First-principles data

Crystal  Case  Functional  Remark  Soft-mode frequency along a [cm-1]  Soft-mode frequency along b [cm-1]  Soft-mode frequency along c [cm-1]  Soft-mode share of the ionic permittivity along a  Soft-mode share of the ionic permittivity along b  Soft-mode share of the ionic permittivity along c
TiO₂ in its rutile form  epitaxial (001) film, misfit strain 0%, I212121 symmetry, a ≤ b in the ideal rutile setting  PBEsol  the same calculation in r2SCAN+rVV10 missed its lab check; its symmetry isn't settled; r2SCAN+rVV10 missed a lab check of how strain shifts anatase's soft mode; undoped rutile TiO2 comes out much too soft  105  105  74  0.49  0.49  0.99
rutile-type TiO₂ with 1 Mg and 1 W substituted on the Ti sublattice per 8-formula-unit cell  lowest-energy configuration found, relaxed to zero stress, space group P1, parent rutile axes with a ≤ b  r2SCAN+rVV10  this method missed its lab check; the cell is polar, so this may be a frozen ferroelectric's response; undoped rutile TiO2 comes out much too soft  93  58  119  0.11  0.11  0.26